DFT-r2SCAN run on non-crystalline Ga-Zn oxide of metal composition Ga:Zn = 1:1, O atom (bonded to 2 Ga and 1 Zn; 2.80 Å from the defect) at an O vacancy (charge +2; the missing O was bonded to 2 Ga and 1 Zn; nearest metals Ga at 2.0 Å, Ga at 2.1 Å, Zn at 2.5 Å, Ga at 3.3 Å and Ga at 3.4 Å) (remark: such values missed their lab check; a learned potential made the glass) finished: ¹⁷O NMR quadrupolar coupling parameter C_Q = 4.39 MHz, ηQ = 0.31
DFT-r2SCAN run on Mo-for-Ni substitution at the Σ5 (310)[001] symmetric tilt grain boundary in NiAl of CsCl type, solute on the Ni site 1.2 Å away from the interface plane, boundary area of 0.78 nm² per solute atom (remark: not checked against measurements) finished: impurity segregation energy with respect to a substitutional lattice site in bulk NiAl (negative if bound) = -0.29 eV
BEEF-vdW on rescaled rev-vdW-DF2 geometries run on fluorine interstitial in the subsurface region of Ti(0001), 1.9 × 10¹⁴ F atoms/cm², most stable position down to a depth of 2.15 Å (remark: the same calculation in rev-vdW-DF2 missed its lab check on pure metals; magnetic, but relaxed without spin) finished: reaction energy for HF(g) → F(absorbed) + ½ H2(g) (negative if exothermic) = -0.19 eV, ΔE relative to on-surface F = 2.68 eV
DFT-r2SCAN run on a-InGaZnO (In:Ga:Zn = 3:1:2), O atom (bonded to 1 In and 2 Ga; 2.78 Å from the defect) at interstitial H (charge +1; as a hydroxyl; nearest metals Zn at 2.4 Å, Zn at 2.5 Å, Zn at 2.7 Å, Zn at 2.8 Å and Ga at 3.1 Å) (remark: not checked against measurements; a learned potential made the glass; without the cell's charged background, about 0.2 eV higher per unit of positive charge; with the core hole its sign may differ) finished: initial-state chemical shift of the O 1s binding energy from its mean in the defect-free film = 0.23 eV, initial-state O 1s core-level binding energy shift relative to the same atom in the defect-free structure = 0.12 eV